Computed values

transition-state theory on optB88-vdW//r2SCAN+rVV10 (no better than guessing on published processes) predicts that the initial uptake of HfCl4 after the inhibitor trimethoxy(propyl)silane (100 Pa; a layer with a one-molecule gap in each cell wherever it stays) on adsorbate-free C54-TiSi2(001) with respect to amorphous SiO2 with 4.1 surface OH groups/nm² (precursor at 10 Pa) (remark: r2SCAN+rVV10 missed its lab check on sticking probabilities; first steps on ideal surfaces, not a film's selectivity; one patch of a glass that a learned potential made; the slab has a lower form; this approach missed its lab check on selectivity; uptake on TiSi2(001) is rough) has a log10 of the uptake rate on TiSi2(001) over that on SiO2 (150 °C) of 0.0, a log10 of the uptake rate on TiSi2(001) over that on SiO2 (250 °C) of 0.0 and a log10 of the uptake rate on TiSi2(001) over that on SiO2 (350 °C) of 0.0.
scalar-relativistic r2SCAN gives an isolated K⁰–Sc⁰ atom pair (lowest electronic state found, the interaction energy over the bare nuclei's repulsion) (remark: not checked against measurements) a screening function (0.5 Å apart) of 0.0763, a screening function (0.6 Å apart) of 0.0553, a screening function (0.7 Å apart) of 0.0404, a screening function (0.8 Å apart) of 0.0285, a screening function (0.9 Å apart) of 0.0202 and a screening function (1 Å apart) of 0.0153.
scalar-relativistic r2SCAN gives an isolated La⁰–Ir⁰ atom pair (lowest electronic state found, spin-unrestricted) a net number of unpaired spins (0.4 Å apart) of 2, a net number of unpaired spins (0.45 Å apart) of 4, a net number of unpaired spins (0.5 Å apart) of 2, a net number of unpaired spins (0.6 Å apart) of 4, a net number of unpaired spins (0.7 Å apart) of 4 and a net number of unpaired spins (0.8 Å apart) of 4.
B3LYP-D4/C-PCM predicts that the transition state in the aqueous cleavage of the Si-Ge bond of SiH2(GeH3)-GeH3 (a cluster model of SiGe) by acid hydrolysis with H3O⁺ (3 further explicit waters, etchant at 1 mol/L, direct path with no adduct; at this point: Si-O forms, Si-Ge breaks and 2 H transfers) has a Si-Ge distance (bond to the leaving group) of 3.060 Å, a magnitude of the imaginary frequency of 434 cm-1, a Si-O distance (forming bond) of 1.778 Å and an angle between the forming bond and the bond to the leaving group of 173 degrees.
ωB97M-V/SMD//B3LYP-D4 predicts that the scission of the Si-N bond of Si(NH2)F2-NHSiH3 (a Si3N4 model cluster) by OH⁻ in aqueous solution (3 further explicit waters, etchant at 1 mol/L, an alternative to the lowest path found, associative path) (remark: this method missed its lab check; ωB97M-V's Si-N barriers are far below those from measured etch rates) has a Gibbs energy barrier at 25 °C (largest rise from the reactants or any minimum reached first) of 52.2 kJ/mol.
PBE0-D3(BJ)//ωB97X-D3(BJ) gives the reaction TiCl3Br(g) + e⁻ → TiCl3⁺(g) + Br(g) + 2e⁻ (remark: not checked against measurements) a thermochemical threshold energy at 0 K of 12.12 eV.
r2SCAN+rVV10//rev-vdW-DF2 predicts that SiBrI3 adsorbed on Si-terminated Mo3Si(110) (remark: the same calculation in rev-vdW-DF2 missed its lab check) has an adsorption energy (negative if bound) of -2.40 eV and a formation energy (against HBr(g), SiH4(g), HI(g) and H2(g)) of -5.24 eV.
HSE predicts that an aluminum-on-germanium substitution in rutile GeO2 (with the pure elements as reservoirs) (remark: not checked against measurements) has a formation energy with Fermi level in mid gap of -2.92 eV, a most stable charge with Fermi level in mid gap of -1 e, a formation energy with Fermi level at valence band top (charge 0) of -1.25 eV and a formation energy with Fermi level at valence band top (charge -1) of -1.01 eV.
HSE predicts that a vacancy of N in wurtzite AlN (space group P63mc) (charge 0, spin 1/2, about Cs symmetry, nucleus: Al with 3 N at 1.89 to 1.93 Å, 3.12 Å from the atom with the most spin, mean of 3 alike) (remark: the isotropic part lacks core polarization) has a principal ²⁷Al hyperfine value (smallest in size) of 149 MHz, a principal ²⁷Al hyperfine value (middle in size) of 150 MHz and a principal ²⁷Al hyperfine value (largest in size) of 191 MHz.
transition-state theory on ωB97M-V//r2SCAN+rVV10 gives the reaction C4H10N* + H2O → BuNH2 + OH* at a full inhibitor layer of butylamine (bound by BuNH2 + OH* → C4H10N* + H2O; 4.2 per nm²) on amorphous HfO2 with 6.7 OH per nm² (1.19 nm² cell, gas at 10 Pa) (remark: r2SCAN+rVV10 missed its lab check on layers' densities and losses; a higher saddle may lie on the way; a lower path may exist; an unconfirmed saddle; one patch of a glass that a learned potential made; with estimated vibrations) a Arrhenius activation energy of the reaction from the adsorbed state (250 °C) of 1.10 eV, a log10 of the rate constant of the reaction from the adsorbed state in s⁻¹ (250 °C) of 5.1, a log10 of the reverse rate constant in s⁻¹ (250 °C) of 6.2 and a log10 of the reaction probability per collision (250 °C) of -5.3.
r2SCAN+rVV10 gives tris(dimethylamino)(methyl)silane adsorbed on bare W(110) (1.13 nm² cell) a molecular adsorption energy (negative if bound) of -1.98 eV.
r2SCAN with spin–orbit coupling + Boltzmann transport predicts that CrB-type NbB (remark: the same calculation in r2SCAN missed its lab check) has a phonon-limited resistivity at 673 K (along a) of 35.0 μΩ cm, a phonon-limited resistivity at 673 K (along b) of 24.6 μΩ cm, a phonon-limited resistivity at 673 K (along c) of 23.2 μΩ cm and a phonon-limited resistivity at 673 K (averaged over directions) of 26.7 μΩ cm.